Calculated properties

MgAg2Sn (space group P4/mmm, tetragonal); rev-vdW-DF2 (remark: doubtful: it includes the strain energy of another functional's geometry); energy of formation: -0.06 eV/atom
LaInS2 (space group R-3m, rhombohedral); MACE-MPA-0 (machine-learned potential); energy of formation: -1.43 eV/atom
ordered GaP0.25As0.75 (space group Pm, monoclinic); optPBE-vdW; energy of formation: -0.34 eV/atom
Mg2TeO5 (space group Cmcm, orthorhombic); rMS-RPBEl; energy of formation: -1.80 eV/atom
Hf2WN3 (space group Immm, orthorhombic); LDA (remark: doubtful: it includes the strain energy of another functional's geometry); energy of formation: -1.57 eV/atom
tin nitride (space group R-3m, rhombohedral); r2SCAN; energy of formation: 0.40 eV/atom
Ti3TeS5 (space group Cm, monoclinic); HSE06+D3(BJ); energy of formation: -1.31 eV/atom
FeAuNi (space group I4mm); PBEsol; energy of formation: 0.09 eV/atom
Hf6Sc2In (space group Immm, orthorhombic); r2SCAN; energy of formation: -0.04 eV/atom
CuHg2GaTeS3 (space group P1, triclinic); PET-OMat-S (machine-learned potential); energy of formation: -0.30 eV/atom
AgSiSb (space group R3m, rhombohedral); vdW-DF3-opt2; energy of formation: 0.30 eV/atom
Ga4AsPSb2 (space group I-4, tetragonal); HSE06; energy of formation: -0.34 eV/atom
CaPdBi (space group F-43m); LDA; energy of formation: -0.76 eV/atom
Ca3La2 (space group R-3m, rhombohedral); PBEsol; energy of formation: 0.03 eV/atom
Nb2Fe3Sn2 (space group R3m, rhombohedral); PBEsol; energy of formation: -0.20 eV/atom
Rb2CaCl2I2 (space group I4/mmm, tetragonal); r²SCAN+D3(BJ); energy of formation: -2.32 eV/atom